Computed values

1. amorphous InGaZnO4 (cooled at 270 K/ps), metal atom (of those within 4 Å) whose 1s level changes most at interstitial H (charge +1): HSE06 ΔSCF on r2SCAN geometries (remark: not checked against measurements; a learned potential made the glass; without the cell's charged background, about 0.2 eV higher per unit of positive charge; some sites include a lasting rearrangement of the glass) Zn 2p BE shift vs. the defect-free film's Zn mean (highest of 12 sites occupied by Zn) 1.16 eV, mean shift in Zn 2p core-electron binding energy (ΔCEBE) across the 4 sites whose first coordination shell is 3 O, measured from the Zn average in the defect-free film 0.65 eV, mean shift in Zn 2p core-electron binding energy (ΔCEBE) across the 7 sites whose first coordination shell is 4 O, measured from the Zn average in the defect-free film 0.28 eV